Computed values

[CAM-B3LYP] ZnGeO3 (zinc metagermanate) (space group Amm2, #38): calculated bandgap energy = 6.51 eV
[DFT-LDA] VSe2 (vanadium diselenide) (space group R-3m, #166), constrained to the TaSe2 lattice: calculated bandgap energy = 0.00 eV
[HSE] SnCaC4N4S4 (space group C2, #5), constrained to the CaPbC4N4S4 lattice: calculated bandgap energy = 3.51 eV
[evGW@r²SCAN] PbZn2SeS3 (space group Cm, #8): calculated bandgap energy = 1.72 eV